Ti3VN4 (titanium vanadium nitride) (Pm-3m) by SevenNet-l3i5 (machine-learned potential) => polycrystalline shear wave velocity 4.569 km/s, θ_D^el 719.8 K
ordered Cs0.2Rb0.8I (R-3m), Tl_Rb defect (site 2 of 2), 1 of 12 replaced by HSE06 hybrid DFT => computed largest energy gap near the Fermi level 4.580 eV, computed occupied-unoccupied gap 4.580 eV
CaRh2Ge2 (calcium rhodium germanide) (P4/nmm), neutral V_Rh defect (5-fold site), vs. pure elements, 30 atoms/cell by LAK (remark: doubtful: it includes the strain energy of another functional's geometry) => defect formation energy 1.14 eV
2H-SnS2 (P-3m1), Li_Sn defect, 11.1% Li-doped by rVV10 => total spin moment per cell 0.925 μ_B, largest local magnetic moment (spin contribution) 0.113 μ_B
ordered Hf2Ge0.5Si0.5(100) slab (I422), thickness t = 13.1 Å by v2-sregTM => work function φ 3.10 eV
Ti2Pt3Ni3 (Pmmm) by HSE03 => density of states within about 0.4 eV of the Fermi energy 0.349 states/eV per atom
intermetallic YbOs2 (P6_3/mmc), neutral V_Os defect (12-fold site), 36-atom cell, Yb-rich growth conditions by r2SCAN meta-GGA => defect formation energy 1.63 eV
Bi2SeO6(110) slab (Ccce), thickness t = 8.0 Å by HSE06 hybrid DFT => computed band gap E_g 4.03 eV
HfSeTe, sheet by HSE12s (remark: doubtful) => electron affinity 4.79 eV
fluorite-type PtAl2 (Fm-3m), Ge substituting for Pt, 1 in 16 by r2SCAN meta-GGA (remark: doubtful) => substitution energy 2.06 eV
Zr5S8 (R-3m) by HISS => density of states within about 0.4 eV of the Fermi energy 0.256 states/eV per atom
intermetallic CoAg3Cu2(100) slab (C2/m), thickness t = 12.3 Å by r2SCAN meta-GGA (remark: doubtful) => density of states within about 0.2 eV of the Fermi energy 0.357 states/eV per atom, spin polarization around the Fermi energy -25.02 %
AgHg2InS4 (I-42m), Zn substituting for Hg, 1 in 8 by r2SCAN meta-GGA => lattice parameter a 5.875 Å, unit cell dimension c 11.52 Å, average nearest-neighbor distance at the 4-coordinate dopant site 2.360 Å, relative change in mean atomic volume -1.839 %
Ru2B3 (P63/mmc), Pb substituting for Ru, 1 in 16 by SOGGA11 => density of states within about 0.4 eV of the Fermi energy 0.284 states/eV per atom
PtPd3P (platinum palladium phosphide) (C2/m) by DFT (PBEsol) => atomic volume 14.8 Å³/atom
ordered CoPTe0.625Se0.375 (P1) by SevenNet-0 (machine-learned potential) => polycrystalline shear wave velocity 2.320 km/s, θ_D^el 308.3 K
NaBa2Ni3O6 (sodium barium nickel oxide) (Fmmm), neutral V_Ba defect (10-fold site), supercell of 24 atoms by r2SCAN meta-GGA => total spin moment per cell 4 μ_B, largest local magnetic moment (spin contribution) 0.597 μ_B
InCdBr3 (Pnma), S substituting for Br (2-fold site), 1 in 24 by HSE06 hybrid DFT => lattice parameter a 9.893 Å, cell parameter along the b axis 4.129 Å, unit cell dimension c 15.72 Å, average nearest-neighbor distance at the 2-coordinate dopant site 2.544 Å, relative change in mean atomic volume -0.629 %
intermetallic TiMoAl6 (P4/mmm) by r2SCAN meta-GGA => density of states within about 0.4 eV of the Fermi energy 0.289 states/eV per atom
BeGeAs2 (I-42d), Te substituting for As, 1 in 20 by DFT (PBEsol) => computed largest energy gap near the Fermi level 0.471 eV, computed occupied-unoccupied gap 0.000 eV
Rb2LiTiCl6 (rubidium lithium titanium chloride) (P-3m1) by DFT (PBEsol) => magnetic moment 0.10 Bohr magnetons per atom
GaAl2N2As (P1), neutral V_N defect (next to 3 Al and 1 Ga), vs. pure elements, 24 atoms/cell by optB88-vdW (remark: doubtful: it includes the strain energy of another functional's geometry) => defect formation energy 4.42 eV
RbO4I(001) slab (I4_1/a), thickness t = 9.7 Å by r2SCAN meta-GGA => VBM depth below vacuum 8.05 eV
intermetallic Zr2AuAg (I4/mmm) by mTASK => density of states within about 0.2 eV of the Fermi energy 0.917 states/eV per atom, average electron speed at the Fermi level 5.517 10⁵ m/s
Nb4AlC2P(11-20) slab (P-6m2), thickness t = 7.9 Å by BEEF-vdW => density of states within about 0.2 eV of the Fermi energy 0.708 states/eV per atom
Au2Ag6Sb (gold silver antimonide) (Immm) by WC (remark: doubtful: it includes the strain energy of another functional's geometry) => enthalpy of formation 0.01 eV/atom
intermetallic Pt3Ni, (100) film, roughly 8 angstroms thick by r2SCAN meta-GGA => density of states within about 0.2 eV of the Fermi energy 1.179 states/eV per atom, spin polarization around the Fermi energy -43.86 %, largest local magnetic moment (spin contribution) 1.054 μ_B
intermetallic MgSc2Hf(11-20) slab (R-3m), thickness t = 11.1 Å by DFT-LDA (remark: doubtful: it includes the strain energy of another functional's geometry) => surface formation energy 1.40 J/m^2
CuNi3Sn2Sb (copper nickel tin antimonide) (Cm) by r2SCAN meta-GGA => K_0 112 GPa
intermetallic Ti3NiAl6 (Amm2) by MEAM (force field) => θ_D^el 490.1 K
LaPdMnGe2 (lanthanum palladium manganese germanide) (I-4m2), (100) face, thickness t = 4.2 Å by HISS => magnetic moment 0.84 Bohr magnetons per atom
SeS2 (P1), In_Se defect (site 1 of 2), 1 of 12 replaced by r2SCAN+D3(BJ) => largest local magnetic moment (spin contribution) 0.158 μ_B